When vanadium atoms randomly occupying silicon lattice sites in vanadium disilicide (P6222) (Si-site fraction 18%, overall site fraction 12.2/100) is calculated with DFT-PBEsol, the r.m.s. atomic displacement √⟨u²⟩ relative to the lattice sites is 0.09 Å and the largest principal strain against the perfect crystal at equal volume (in any cell, uncertain by up to 2 points) is 1.4 %.

We ran rev-vdW-DF2 on cyclo[CH(SiCl3)CHCHCHCH] adsorbed on Ni/Si-terminated NiSi(111) and found that its change in zero-point energy upon adsorption is 0.01 eV, its adsorbate net charge from Bader charge analysis is -1.88 e, its change in work function due to adsorption of one adsorbate per 1.16 nm² is 0.06 eV and its largest harmonic frequency of the adsorbed species is 3023 1/cm.

When rs-Al0.75Sc0.25N with 6.25% Hf and 2.08% charge-compensating vacancies on the cation sites (fully relaxed, single Al32Sc12Hf3N48 SQS) is calculated with r²SCAN+rVV10, the effective coordination number of aluminum is 5.8, the mean interatomic distance from Al to its bonded neighbors is 2.062 Å, the effective coordination number of scandium is 5.9, the mean interatomic distance from Sc to its bonded neighbors is 2.164 Å, the effective coordination number of hafnium is 5.9 and the mean interatomic distance from Hf to its bonded neighbors is 2.145 Å.

We ran RPBE//rev-vdW-DF2 on the elementary step MoO2* → MoO* + O* on Si-terminated MoSi2(112) (tetragonal phase) at an initial O* coverage of 12.1 nm⁻² (lateral cell area: 1.24 nm²) (remark: the surface itself rearranges; the layer rearranges into a higher form than its reference, and a lower one may exist; the layer has a lower arrangement that the search missed; may include a further rebuilding of the surface) and found that its activation barrier relative to the adsorbed reactant is 1.25 eV.

We ran transition-state theory on optB88-vdW//r²SCAN+rVV10 on the reaction GeH4 → GeH3* + H* on clean Si0.5Ge0.5(100)-p(2×2) with buckled dimers (supercell area 1.22 nm², p_gas = 10 Pa) (remark: r2SCAN+rVV10 missed its lab check on sticking probabilities; a by-product's leaving isn't counted; a lower path may exist; one random arrangement of the alloy; the product can fall back, so it assumes a further step that takes 1 s) and found that its log10(r_net / s⁻¹) per site at 150 °C, competing reactions neglected is 1.9, its log10(r_net / s⁻¹) per site at 250 °C, competing reactions neglected is 1.9, its log10(r_net / s⁻¹) per site at 350 °C, competing reactions neglected is 1.3 and its log10(r_net / s⁻¹) per site at 450 °C, competing reactions neglected is -0.2.

When Ta(NMe2)5 adsorbed on fluorinated α-Al2O3(0001), with 15.3 bridging F per nm² (associative (non-dissociative) adsorption at 0.73 nm⁻²) is calculated with r²SCAN+rVV10 (remark: not checked against measurements), the adsorbate binding energy Eb (more negative = stronger binding) is -0.64 eV.

We ran harmonic transition-state theory on RPBE//rev-vdW-DF2 on the elementary step Ti(N(CH3)2)2Cl2* + AlH2* → Ti(N(CH3)2)2Cl* + AlH2Cl* over the Al-terminated (110) surface of γ-TiAl (remark: a bond is so stretched that an adsorbate may be little more than its pieces) and found that its log10 of the reverse rate constant in s⁻¹ at 300 °C, per site at unit coverages is 2.9.

When the reaction 2 Ir(CH2CHCH2)(CO)3(g) + 11 AlH3(N(CH3)3)(g) → Ir2Al9(s) + 2 AlH2(CH2CHCH2)(g) + 11 N(CH3)3(g) + 6 CO(g) + 29/2 H2(g) is calculated with r²SCAN+rVV10//rev-vdW-DF2 (remark: this method missed its lab check, putting depositions too far uphill), the ΔE_rxn (electronic) is 0.15 eV, the free energy of reaction, ΔGr, at 200 °C and a partial pressure of 1 bar for each gas is -13.18 eV, the free energy of reaction, ΔGr, at 300 °C and a partial pressure of 1 bar for each gas is -15.73 eV and the free energy of reaction, ΔGr, at 400 °C and a partial pressure of 1 bar for each gas is -18.29 eV.

We ran ωB97M-V//ωB97X-D3(BJ) on the gas-phase protolysis Pt(MeCp)(CH3)3 + HN(CH3)2 → Pt(N(CH3)2)(MeCp)(CH3)2 + CH4 and found that its Eckart tunneling correction factor for the highest transition state at 100 °C is 6.5, its Eckart tunneling correction factor for the highest transition state at 200 °C is 2.7, its Eckart tunneling correction factor for the highest transition state at 300 °C is 1.9 and its Eckart tunneling correction factor for the highest transition state at 400 °C is 1.6.

When an O atom (bonded to 3 In; 3.24 Å from the defect) at an O vacancy holding two H (charge 0; as two H on metals; the missing O was bonded to 4 In; nearest metals In at 2.0 Å, In at 2.1 Å, In at 2.9 Å, In at 3.2 Å and In at 3.6 Å) in non-crystalline In2O3 is calculated with LAK on r²SCAN geometries (remark: such values missed their lab check; a learned potential made the glass; the structure isn't a minimum in HSE06), the ¹⁷O quadrupolar coupling constant C_Q is 5.27 MHz.

When the reaction 3 [AlCl3]2(g) + 1/2 [ScI3]2(g) + 6 H2(g) → Al3Sc(s) + 3 AlCl2I(g) + 12 HCl(g) is calculated with ωB97M(2) with measured sublimation enthalpies and rev-vdW-DF2's formation energy of the solid (remark: the same calculation in ωB97M-V missed its lab check), the enthalpy of reaction at 298 K is 16.59 eV.

When a self-supporting film (orientation (11-20), thickness 1.13 nm) of molybdenum phosphide (P-6m2) (7-atomic-layer film with current flowing along [1-100] at 300 K) is calculated with PBEsol + non-self-consistent spin-orbit coupling on rescaled r²SCAN geometries (remark: not checked against measurements; functionals differ widely on its moments), the ballistic conductance per unit width G/W is 3.41 G₀/nm, the ballistic Landauer conductance per cross-sectional area G/A is 0.235 ×10¹⁵ S/m², the ratio of ballistic conductance per cross-sectional area to that of the bulk is 0.380 and the CRTA conductivity divided by the bulk value at identical τ is 0.120.